First-principles data

formula & symmetry & system & functional & remark & result \\
\hline
a single Fe adatom at a close-packed step of Ir(100) & - & - & transition-state theory on r²SCAN+rVV10 & this method missed its lab check on barriers & rate per path of hopping along the step's foot (25 °C) 0.57 s⁻¹; rate per path of hopping along the step's foot (100 °C) 240 s⁻¹; rate per path of hopping along the step's foot (250 °C) 240000 s⁻¹; rate per path of hopping along the step's foot (400 °C) 1.1e+07 s⁻¹ \\
C (carbon) & Fd-3m, cubic & substitutional Be impurity (BeC), charge 0, spin 1, about Cs symmetry, nucleus: C with 3 C at 1.50 to 1.51 Å and 1 Be at 1.74 Å, with the most spin, mean of 2 alike & r²SCAN on HSE06 geometries & in a test radical the isotropic part was over 25% off the all-electron value & isotropic ¹³C hyperfine coupling a 39.9 MHz; axial ¹³C hyperfine coupling b (A∥ = a + 2b) 19.6 MHz \\
MoCl5 adsorbed on bare Al(111) & - & coverage 0.91 per nm², intact & vdW-DF2 & the same calculation in r2SCAN+rVV10 missed its lab check; the slab relaxes otherwise than in r2SCAN+rVV10 & adsorption energy (negative if bound) -3.67 eV \\
dissociation RuO4* → RuO3* + O* on the mixed Ru/Si-terminated RuSi(110) surface (CsCl structure) precovered with 4.1 N(CH3)2 per nm² & - & cell cross-section 0.97 nm^2 & optB88-vdW//rev-vdW-DF2 & the same calculation in rev-vdW-DF2 missed its lab check on clean surfaces' barriers; the surface itself rearranges; the layer rearranges into a higher form than its reference, and a lower one may exist; an adsorbed state may be short-lived; only an estimate, as no saddle converged & activation barrier from the adsorbed reactant 1.45 eV \\
the reaction HI* → H* + I* on Al/Rh-terminated RhAl(110) precovered with 4.9 I per nm² & - & 1.01 nm² cell & RPBE//rev-vdW-DF2 & a lower path, on which other bonds change too, may exist & reverse activation barrier from the separately adsorbed products 1.37 eV; energy of the transition state relative to the gas-phase reactant 0.80 eV \\
monoclinic hafnium oxide & P2_1/c, monoclinic & Lu on the Hf site neighboring Nb on the Hf site (LuHf–NbHf), charge -1, spin 1/2, about C1 symmetry, nucleus: Hf with 7 O at 2.06 to 2.25 Å, 3.44 Å from the atom with the most spin & PBEsol on HSE06 geometries & - & net spin on the atom (in its Voronoi cell) 0.010 electrons \\
Y2O3(111) (bixbyite), fluorinated with 9.3 F atoms per nm² & - & etch step *YF3 + *O + HF(g) + HF(g) → *YF3-F + *O-H + HF(g) (HF splitting its H-F bond over YF3 and O, with a second HF as the proton's relay), supercell cross-section 1.94 nm² & r²SCAN+rVV10 & not checked against measurements; a better way to the gas may need less; the surface has many forms, and lower ones may exist & desorption energy of the gaseous product 1.18 eV \\
low quartz SiO2(10-10) with 7.6 vicinal silanols per square nanometre & - & etch step (*O)SiF3 + HF(g) + H2O(g) → *OH + H2O(g) + SiF4(g) (HF breaking the last Si-O back bond, with H2O as the proton's relay; once the site has reacted with 2 HF), supercell cross-section 1.31 nm² & r²SCAN+rVV10 & not checked against measurements & co-adsorption energy of both molecules before reaction (negative if bound) -1.38 eV; reaction energy (from the separated reactants to the separated products) -0.19 eV; reaction energy (from the separated reactants to the separated products, at the best site found) -0.24 eV; reaction energy (from the separated reactants to the adsorbed products, before desorption) -0.89 eV; desorption energy of both gaseous products 0.70 eV \\
free pair of neutral lutetium and lead atoms & - & lowest electronic state found, unrestricted calculation & scalar-relativistic Hartree-Fock & unlike r2SCAN's & net number of unpaired spins (0.7 Å apart) 3; net number of unpaired spins (0.8 Å apart) 3; net number of unpaired spins (1.2 Å apart) 3; net number of unpaired spins (2.4 Å apart) 3 \\
dissociation of adsorbed CO into C* and O* on Ni/Si-terminated NiSi(111) precovered with 8.6 CO nm⁻² & - & cell cross-section 1.16 nm^2 & harmonic transition-state theory on RPBE//rev-vdW-DF2 & the surface itself rearranges; the layer rearranges into a higher form than its reference, and a lower one may exist; the barrier may be far too high, as the path may not begin at the reactant's lowest pose & log10 of the backward rate constant in s⁻¹ (300 °C, per site at unit coverages) -8.2 \\
amorphous phase of In-Ga-Zn-O with 1:1:2 cation stoichiometry & - & Zn atom (bonded to 4 O; 2.70 Å from the defect) at interstitial H (charge +1; as a hydroxyl; nearest metals Ga at 2.5 Å, In at 2.7 Å, Zn at 2.7 Å, Zn at 2.7 Å and Zn at 2.9 Å) & LAK on r²SCAN geometries & such values missed their lab check; a learned potential made the glass & quadrupole coupling C_Q of ⁶⁷Zn 29.7 MHz \\
β-gallium oxide & - & interstitial Cl (Cl_i) & DD-RSH-CAM & a lower state may be missing; the carriers may be the host's own; a charge may not be stable; the host's gap may be too wide; this method missed its lab check & transition level above valence band (+3/+1) 1.68 eV; transition level below conduction band (+3/+1) 4.04 eV \\
α-Al2O3(0001) slab with a fluorinated surface holding 10.2 F per nm² & - & reaction Al* + F* + HI(g) → AlI* + HF(g) at a top Al atom (originally bonded to 3 F and 3 O), 1.37 nm² supercell with the surface rebuilt & RPBE//r²SCAN+rVV10 & not checked against measurements; the surface has many rebuilt forms, and lower ones may exist & reaction energy of the ligand's uptake 0.11 eV \\
polar o-HfO2 with 12.5% of the cations replaced by Gd and 3.12% of the O sites left vacant as compensation & - & (111) layer biaxially strained by 0%, one Hf28Gd4O62 quasirandom cell, no configurational averaging & GGA-PBEsol & not checked against measurements & mean static permittivity (at fixed strain) 23.8; static permittivity normal to the film (at fixed strain) 23.1; mean optical permittivity 5.00; static permittivity along the long axis a (at fixed strain) 20.7; static permittivity along b (at fixed strain) 24.4; static permittivity along the polar axis c (at fixed strain) 26.3 \\
Si(100)-(2×1), with one H on each dimer atom & - & etch step (*Si)2(*SiH)SiF + HF(g) + H2O(g) → (*Si)(*SiH)SiF2 + *SiH + H2O(g) (HF breaking the Si-Si back bond, with H2O as the proton's relay; doped with P; P in place of a subsurface Si, two bonds from the site), 1.18 nm² cell & HSE06-D3(BJ)//r²SCAN+rVV10 & not checked against measurements; a state is metallic, and so sensitive to the k-mesh; for very heavy doping, and the dopant's effect is uncertain by about 0.1 eV; its electronic state is in doubt & reaction energy (from the separated reactants to the separated products) 0.01 eV; reaction energy (from the separated reactants to the adsorbed products, before desorption) -0.34 eV \\
amorphous ternary oxide containing gallium and zinc in a mole ratio of 1 to 5 & - & Ga atom (with a share of the trapped electrons; neighbours O at 1.85, 1.93 and 1.96 Å; nearest metal Ga at 2.58 Å; 1.58 Å from the defect) at an O vacancy holding one H (charge -1; as H on metal; the missing O was bonded to 2 Ga and 1 Zn; nearest metals Ga at 1.4 Å, Ga at 1.6 Å, Zn at 1.7 Å, Zn at 3.2 Å and Zn at 3.3 Å) & LAK on r²SCAN geometries & such values missed their lab check; a learned potential made the glass; it may ionize in a larger cell; metals trap two of the electrons, and in HSE06 such forms are almost never as stable as charge +1 & quadrupole coupling C_Q of ⁷¹Ga -29.6 MHz; field-gradient asymmetry η 0.33 \\
Ru & P63/mmc & N-P pair (interstitial N and P on Ru's site), 96-site supercell, 1.67 Å apart, sharing no host neighbours, N beside 3 Ru & r²SCAN & - & change in the relaxation volume on pairing 0.0 Å³; largest displacement of a host atom 0.10 Å; Bader charge of N -1.39 e; shortest N-Ru distance 1.95 Å; Bader charge of P 0.66 e; shortest P-Ru distance 2.27 Å \\
single Y atom adsorbed on Ag(111) & - & - & r²SCAN+rVV10 & - & distance to the nearest Ag atom (at its lowest site) 2.78 Å; height above the clean surface's outermost atom (at its lowest site) 2.09 Å; Bader charge (at its lowest site) 1.39 e; magnitude of its Hirshfeld spin moment (at its lowest site) 0.00 μB \\
h-boron nitride & P6_3/mmc, hexagonal & Mg on the B site neighboring interstitial H (Mg_B–H_i), at the measured lattice, charge +1, spin 1/2, about C1 symmetry, nucleus: N with 3 B at 1.44 to 1.46 Å, 2.42 Å from the atom with the most spin & DD-PBE0 on HSE06 geometries & - & isotropic ¹⁴N hyperfine coupling a 7.37 MHz; axial ¹⁴N hyperfine coupling b (A∥ = a + 2b) 2.76 MHz; quadrupole coupling eQVzz/h of ¹⁴N 0.24 MHz; net spin on the atom (in its Voronoi cell) 0.045 electrons \\
substitutional S on one Si site 5.3 Å below the Si-terminated ZrSi2(021) surface & - & lattice constants c < a < b & RPBE on rescaled rev-vdW-DF2 geometries & the same calculation in rev-vdW-DF2 missed its lab check on pure metals & substitution energy (S taken from gaseous H2S minus H2, Si returned to solid Si) 0.52 eV \\
monoclinic ZrO2 & P21/c & As on O's site, on the O site with 3 Zr neighbours at a mean 2.09 Å, net spin 1 μB at charge +6 and 0 μB at charge +5, in a metastable form at charge +6 & DD-r²SCAN & it has rearranged away from the named sites; one charge is never the lowest (negative U); an unsure charge correction; the host itself traps this carrier about as well & transition level above valence band (+6/+5) 0.38 eV; transition level below conduction band (+6/+5) 5.63 eV \\
rutile tin dioxide & - & Os on the Sn site (OsSn), total spin moment of 0 μB in the +2 charge state and 1 μB in the +1 charge state, with a metastable structure in the +1 charge state & HSE & a lower electronic state was found & mass-weighted displacement ΔQ between the charge states (+2/+1) 1.60 amu^½ Å; largest displacement of an atom between the charge states (+2/+1) 0.08 Å \\
Sn substituting for Al at the Σ3 (111)[1-10] symmetric tilt grain boundary in CsCl-type RuAl & - & one solute atom per 0.62 nm² & GGA-PBEsol & not checked against measurements & segregation energy from a substitutional site in bulk RuAl (negative if bound) (most stable site) -0.28 eV \\
the gas-phase dissociative ionization e⁻ + InCl(NMe2) → InCl + NMe2⁺ (rearranged) + 2 e⁻ & - & - & PBE0-D3(BJ)//ωB97X-D3(BJ) & not checked against measurements & thermochemical threshold energy at 0 K 6.41 eV \\